| Formula | System | Method | Remark | pre-reaction adsorption energy, negative when bound [eV] | E_rxn (separated products vs. separated reactants) [eV] |
|---|---|---|---|---|---|
| α-cristobalite SiO2(101) with 4.9 single Si-OH groups per nm² | reaction O-SiH2(NHtBu)* + H → O-SiH2* + tBuNH2 (ligand's removal by a hydrogen atom; following O-H* + SiH2(NHtBu)2 → O-SiH2(NHtBu)* + tBuNH2; the grafted Si is bonded to one O of the surface), 1.63 nm² slab cell | HSE06-D3(BJ)//r²SCAN+rVV10 with a ωB97M-V cluster correction | not checked against measurements | 0.03 | 0.66 |